Computed values

Within r2SCAN+rVV10, the strontium bismuth oxide Sr3Bi4O9 in P1 is found to have a total magnetic moment per atom of 0.00 Bohr magnetons per atom.
B2 CuBe was studied in DFT (r2SCAN), where its crystal density equals 6.31 g/cm^3, its atomization energy per atom equals 3.96 eV per atom and its Fermi-level density of states equals 0.232 per eV per atom.
K4La10Te11 in P-3m1 (no spin) was studied in r2SCAN+rVV10, where its calculated VBM–CBM gap equals 0.00 eV.
calcium pyrotantalate in Fd-3m (ion: H, by: interstitial, directions: 1) was studied in HSE06 (on a learned potential's structures, which DFT didn't relax again where its forces were small, with any size correction from that potential's own relaxations, and in HSE06's lattice), where its HSE06 migration barrier of interstitial H along the lowest-energy path equals 1.73 eV.
the manganese cobalt silicide Mn4Co5Si4 in P-43m was studied in DFT (r2SCAN), where its max. atomic moment equals 3.22 Bohr magnetons, its net magnetization equals 0.60 T, its magnitude of the spin polarization at the Fermi level equals 36 % and its energetic preference for ferromagnetism over the lowest-lying alternative ordering equals -68 meV per magnetic atom.
the bismuth nickel oxide Bi2Ni6O9 in P-3 was studied in r2SCAN+U, with faces that a learned potential relaxed and DFT didn't, where its E_form of a 5 nm particle from MLFF-relaxed slabs not re-relaxed in DFT equals -1.094 eV per atom.
Within r2SCAN+rVV10, Mg2HgZnSe4 in I-42m (remark: no self-trapped carrier was found) is found to have a hole self-trapping energy of 0.00 eV.
Within vdW-DF-cx, Sr4AsI5 in P2/m is found to have a volume of 40.6 Å^3/atom.
Within DFT (r2SCAN), a neutral O monovacancy (V(O)) in Na9Ag3BiNb3O16 in R3m (O-rich) is found to have an E_form of 2.14 eV.
the Mn-Fe-Al compound Mn2FeAl in Pmma was studied in DFT (r2SCAN), where its bulk modulus K equals 99 GPa.
a SnGe2S3(100) slab in Pnma (against: TiO2) was studied in r2SCAN+rVV10, where its semilocal IP equals 4.64 eV and its electron affinity (semilocal DFT) equals 3.69 eV.
Within DFT (r2SCAN), a (0001)-oriented surface of Ru-Rh compound Ru3Rh in R-3m is found to have a r²SCAN adsorption energy of F of -0.03 eV.
Within DFT (r2SCAN), the tantalum silicide Ta49Si15 in P1 is found to have a bulk modulus K of 216 GPa.
Al8Si3C9 in R-3 was studied in DFT (r2SCAN), where its volume equals 10.9 Å^3/atom.
Within DFT (r2SCAN), Mo3NH3 in R-3m (spin-unpolarized) is found to have a crystal density of 8.21 g/cm^3, an atomization energy per atom of 4.19 eV per atom and a Fermi-level density of states of 0.429 per eV per atom.
A (0001)-oriented surface of platinum gallium silicide PtGaSi in R-3m was studied in DFT (r2SCAN), where its surface energy per unit area equals 1.01 J/m².
Within DFT (r2SCAN), Ni8Sb11Te5 in R3 is found to have a crystal density of 8.09 g/cm^3, an energy above the convex hull of competing phases of 36 meV atom⁻¹, an atomization energy per atom of 3.37 eV per atom and a Fermi-level density of states of 0.41 per eV per atom.
Within DFT (r2SCAN), Cs2RbSc9Hf6N18 in P-31m is found to have a crystal density of 7.29 g/cm^3, an energy above the convex hull of competing phases of 21 meV atom⁻¹ and an atomization energy per atom of 6.36 eV per atom.
aluminum in Pm was studied in r2SCAN, for its lowest face, where its γ_s equals 0.31 J/m² and its electron work function equals 4.11 eV. When Al (phase not stated) is measured, the work function is 4.25 eV (in vacuum).
Rb5AgP2 in P63/mmc was studied in hybrid DFT (HSE06), where its calculated VBM–CBM gap equals 0.80 eV.
A (01-15)-oriented surface of Mn-Fe-Co compound MnFe6Co in R-3m was studied in DFT (r2SCAN), where its surface energy per unit area equals 2.55 J/m².
Within an optimally tuned hybrid with spin-orbit coupling, the rubidium silver indium oxide RbAgIn2O4 in P-3m1 is found to have a calculated VBM–CBM gap of 2.51 eV.
Within r2SCAN+rVV10, an YMgSi2Te6(0001) slab in R3 is found to have a surface energy per unit area of 0.15 J/m².
Within hybrid DFT (HSE06), the mercury beryllium selenide Hg3BeSe4 in I-42m is found to have a calculated E_g (direct) of 0.80 eV.
Within hybrid DFT (HSE06), TiVO3(PO4) in P4/n is found to have a formation energy of -2.59 eV per atom.
Within DFT (PBEsol), a (112)-oriented surface of Rh-Ti-Sn compound Rh2TiSn in I4/mmm is found to have a work function of 4.33 eV.
A (010)-oriented surface of titanium ruthenium oxide TiRuO4 in Cmmm was studied in DFT (r2SCAN), where its work function equals 5.73 eV.
Within DFT (r2SCAN), Hf3Se2S4 in C2/m is found to have a crystal density of 6.14 g/cm^3, an energy above the convex hull of competing phases of 1 meV atom⁻¹ and an atomization energy per atom of 5.74 eV per atom.
the lanthanum copper silicide LaCu2Si2 in I4/mmm was studied in DFT (r2SCAN), where its total magnetic moment per atom equals 0.00 Bohr magnetons per atom.
Within HSEsol, Cd15Zn16InPTe31 in Cm is found to have a calculated VBM–CBM gap of 1.67 eV.
Within DFT (r2SCAN), the Ti-Fe-Ir-Bi compound Ti9Fe4Ir3Bi2 in Imm2 is found to have a volume of 16.3 Å^3/atom.
Within r2SCAN+rVV10, the lithium gadolinium selenide LiGdSe2 in R-3m is found to have a formation energy of -1.92 eV per atom.